Computed values

r²SCAN gives beryllium cadmium sulfide (BeCd$_{2}$S$_{3}$) [Cmc2$_{1}$] a calculated smallest direct gap of 2.521 eV. HSE predicts that SrGeF$_{6}$ [Fm-3m] (+2.4% biaxial strain in the (111) plane, other dimensions held) has a calculated smallest direct gap of 8.436 eV, a strain energy per atom of 6.936 meV atom⁻¹ and a half-trace of the in-plane stress tensor (compression negative) of 2.336 GPa.